We ran r2SCAN on a (0001)-oriented V₃GaC₂ surface (P6₃/mmc) (V-terminated, with C beneath) and found that its work function is 4.6 eV.